Calculated properties

crystal & symmetry & functional & remark & energy of formation [eV/atom] \\
\hline
Ni$_4$AgSn$_2$Sb & #139 & r2SCAN+rVV10 & - & 0.2 \\
Fe$_2$CuAlC & #123 & hybrid DFT (HSE06) & doubtful & 0.2 \\
RuNi$_6$Cu & #123 & MACE-MPA-0 (machine-learned potential) & - & 0.1 \\
AgBiTe2 & P4/mmm & DFT (PBEsol) & - & 0.0 \\
AgCNSe & #58 & hybrid DFT (HSE06) & - & 0.3 \\
Heusler NbCo$_2$Al & #225 & SOGGA & - & -0.4 \\
KSrGeO$_3$F & #187 & DFT-LDA & - & -2.5 \\
LaPt4AuGa2 & R-3m & vdW-DF2 & - & -0.6 \\
Mg$_2$Sn$_2$SbPAs$_2$ & #1 & DFT (r2SCAN) & - & -0.3 \\
Pd$_3$Cu$_2$AgIn$_2$ & #160 & AM05 & doubtful: it includes the strain energy of another functional's geometry & -0.3 \\
FeNb$_2$TeS$_5$ & #8 & DFT (r2SCAN) & doubtful: it includes the strain energy of another functional's geometry & -0.8 \\
Ca$_5$Au$_4$Tl & #123 & MS-B86bl & doubtful: it includes the strain energy of another functional's geometry & -0.7 \\
TaCu$_3$ & #187 & DFT (PBEsol) & - & 0.2 \\
Sc$_2$CS & #115 & PET-OMat-S (machine-learned potential) & - & -1.0 \\
InLaS$_2$ & #166 & hybrid DFT (HSE06) & doubtful: it includes the strain energy of another functional's geometry & -0.8 \\
AgCuSO$_4$ & #82 & MACE-MPA-0 (machine-learned potential) & - & -1.0 \\
Nb$_2$Ag & #139 & RPA@PBEsol & doubtful: it includes the strain energy of another functional's geometry & 0.1 \\
HfGe$_2$ & #63 & DFT (r2SCAN) & - & -0.5 \\
Sr2SnS3 & C2/m & PBEsol+D3 & doubtful: it includes the strain energy of another functional's geometry & -1.8 \\
CsNbO$_3$ & #99 & WC & - & -2.5 \\
Ge$_5$Te$_6$ & #166 & r2SCAN+rVV10 & - & 0.0 \\
NbMo$_3$Se$_6$Te$_2$ & #156 & r2SCAN+D3(BJ) & - & -0.7 \\
BaHgSn & #194 & DFT (PBEsol) & - & -0.7 \\
MgCd2Hg2S5 & C2/m & DFT (r2SCAN) & - & -0.6 \\
WSe3 & P4/mbm & DFT-LDA & doubtful: it includes the strain energy of another functional's geometry & 0.2 \\
HfTi3Se8 & C2/m & DFT (PBEsol) & - & -1.1 \\
Cd2Zn5Te7 & R3m & OFR2 & doubtful: it includes the strain energy of another functional's geometry & -0.5 \\
MoWB & #127 & MACE-MPA-0 (machine-learned potential) & - & -0.3 \\
SrCaSnGeSe4 & P1 & PET-OMAD-S (machine-learned potential) & - & -1.1 \\
Au$_5$Al & #59 & DFT (PBEsol) & - & -0.2 \\
SrYAuS$_3$ & #63 & DFT (r2SCAN) & - & -1.8 \\
CaMg2Hf9N3 & P-3m1 & DFT (PBEsol) & - & -0.6 \\